Calculations on monoclinic ZrCe₂Sr₃N₆ (space group #12) with r2SCAN shifted to the HSE06 gap yield a long-wavelength refractive index of 2.79, an optical dielectric constant of 7.81, a refractive index n (λ = 589 nm) of 3.47, a Δn(λ → ∞) of 0.242, a Δn(589 nm) of 0.299 and a direct absorption onset at α = 1 μm⁻¹ of 1.89 eV.